First-principles data

CuAl2-type Ta2Ni, Ni-site vanadium, 1 of 8 replaced; HSE06; energy of substitution 1.36 eV
CuZn8 [I4/mmm]; PET-MAD-S 1.6 (machine-learned potential); cell volume per atom 13.8 Å3/atom
K2CuVS4 [Fddd], (100) face, 6.7-Å-thick slab; r²SCAN; electron work function 4.00 eV
Ti2NiPd3Si2Ge2 [C2]; PET-OMat-S (machine-learned potential); formation energy -0.46 eV atom⁻¹